Computed values

formula, space group, system, method, remark, result
CaTi2O5, "Pmmn, No. 59", -, DFT (r2SCAN), -, E_f -3.38 eV per atom
CuZnGaSe3, Cm, -, DFT (r2SCAN), -, low-frequency dielectric constant 11.3
BiGaSe3, "Ama2, No. 40", -, r2SCAN with spin–orbit coupling, "The undoped crystal's own electrons and holes change the coefficient by 10 μV/K or more up to 10¹⁸ per cm³ at 900 K, and the second set's often at heavier doping and lower temperature too. Those values hang on the gap, and on giving electrons and holes the same relaxation time. r2SCAN usually makes a gap too narrow. HSE06 gives these bands a gap of 1.48 eV", intrinsic Seebeck coefficient at 600 K with DOS scattering -947 uV/K; intrinsic Seebeck coefficient at 900 K with DOS scattering -602 uV/K
W2SeS3, "P-6m2, No. 187", 300 K, r2SCAN+rVV10, -, phononic part of the thermal conductivity for heat flow along the crystallographic a axis 150 W/m·K; lattice thermal conductivity κl in the b direction 150 W/m·K; lattice thermal conductivity along [001] 1.3 W/m·K